Calculated properties

At the PET-MAD-S 1.6 (machine-learned potential) level, a neutral Se-site vacancy (V$_{Se}$) (site 1 of 4) in rhombohedral GeSb$_{2}$Se$_{4}$ [R3m] (pure-element reservoirs, 28-atom supercell) (remark: doubtful: it includes the strain energy of another functional's geometry) shows a formation energy of 1.7 eV.
According to SevenNet-0 (machine-learned potential), a neutral S-site vacancy (V$_{S}$) (site 2 of 6) in monoclinic Mo$_{3}$WS$_{6}$Se$_{2}$ [Cm] (pure-element reservoirs, 24-atom supercell) (remark: doubtful: it includes the strain energy of another functional's geometry) has a formation energy of 2.8 eV.
At the MACE-MPA-0 (machine-learned potential) level, a neutral Sc-site vacancy (V$_{Sc}$) in monoclinic YScO$_{3}$ [C2/m] (pure-element reservoirs, 30-atom supercell) shows a formation energy of 10.4 eV.
At the PET-OMat-S (machine-learned potential) level, a neutral Au antisite on the Ni site (Au$_{Ni}$) (next to 1 Au, 3 Cu, 6 Ni and 4 Sn) in rhombohedral Sn$_{2}$CuAuNi$_{4}$ [R$\bar{3}$m] (pure-element reservoirs, 32-atom supercell) shows a formation energy of 0.7 eV.
At the SevenNet-l3i5 (machine-learned potential) level, a neutral Se-site vacancy (V$_{Se}$) in orthorhombic Li$_{2}$Se [Immm] ((110) biaxial strain ε = +0.5%, 24-atom cell, Li-rich limit) shows a formation energy of 0.5 eV.
According to MACE-MPA-0 (machine-learned potential), a neutral As antisite on the Al site (As$_{Al}$) in orthorhombic AlAs [Imm2] ((110) biaxial strain ε = -1.6%, 32-atom cell, Al-rich limit) has a formation energy of 2.7 eV.
According to DFT (r2SCAN), a neutral Mg vacancy (site 1 of 7) in LiMg14Zr [Amm2] (32-atom cell, from the pure elements) has a formation energy of 0.9 eV.
At the DFT (r2SCAN) level, a neutral W antisite on the Zr site (W$_{Zr}$) in C15 W$_{2}$Zr (24-site supercell, μ_W at the W-rich limit) shows a formation energy of 1.4 eV.
At the optB88-vdW level, a neutral N antisite on the Ga site (N$_{Ga}$) in monoclinic Al$_{2}$GaInN$_{4}$ [Cm] (pure-element reservoirs, 32-atom supercell) (remark: doubtful: it includes the strain energy of another functional's geometry) shows a formation energy of 6.1 eV.
At the DFT-PBEsol level, a neutral Mg-site vacancy (V$_{Mg}$) in cubic ZnMg$_{3}$O$_{4}$ [Pm$\bar{3}$m] (pure-element reservoirs, 32-atom supercell) (remark: doubtful: it includes the strain energy of another functional's geometry) shows a formation energy of 7.7 eV.
At the DFT-PBEsol level, neutral Li at an interstitial site (Li$_{i}$) in zinc blende GaAs (32-site supercell, μ_Ga at the Ga-rich limit) (remark: doubtful) shows a formation energy of 0.3 eV.
According to DFT (LDA), a neutral Sb-on-In antisite in InAl2Sb3 [P3m1] (24-atom cell, from the pure elements) has a formation energy of 1.5 eV.